Calculated properties

crystal & space group & theory & largest spin moment within a sphere [μB] \\
\hline
sodium yttrium plutonium selenide (Na$_{4}$Y$_{3}$PuSe$_{8}$) & R$\bar{3}$m & r2SCAN+rVV10 & 4.80 \\
chromium titanium vanadium sulfide (CrTiVS$_{4}$) & Cm & r2SCAN & 2.61 \\